First-principles data

H-covered Si(110), reaction SiH3CH3(g) + H* → SiH2CH3* + H2(g) (exchange with a surface group; the molecule's Si atom gives one of its own H atoms to the leaving group, and takes the surface's) at a surface Si atom, 1.25 nm² cell | r2SCAN+rVV10 (remark: its k-points omit Γ, so the gap may be too wide) | highest occupied level of the slab (before the step, relative to vacuum): -5.30 eV | lowest unoccupied level of the slab (before the step, relative to vacuum): -3.23 eV | highest occupied level of the slab (after the step, with any gaseous product gone, relative to vacuum): -5.17 eV
hydroxylated α-cristobalite SiO₂(101) (4.9 OH/nm², single silanols), etch step (*O)SiF3 + H2S(g) → *OH + SiF3(SH)(g) (H2S breaking the last Si-O back bond; once the site has reacted with 2 HF), supercell cross-section 1.63 nm² | r2SCAN+rVV10 | highest occupied level of the slab (before the step, relative to vacuum): -8.26 eV | lowest unoccupied level of the slab (before the step, relative to vacuum): -1.62 eV | change in the cell's outward dipole (at the transition state, from the surface before the step): -0.17 e Å
NH₂/NH-terminated amorphous Si₃N₄ (4.3 NH₂/nm², 4.3 NH/nm²), full inhibitor layer of ethanol (bound by EtOH → C2H5O* + H*, opening a bond of the surface), supercell area 1.16 nm², surface density 1.7 molecules per nm² | r2SCAN+rVV10 (remark: one more molecule would fit; one patch of a glass that a learned potential made; sensitive to the site; the slab has a lower form; this layer may not form) | highest occupied level of the slab (relative to vacuum): -4.45 eV | lowest unoccupied level of the slab (relative to vacuum): -0.59 eV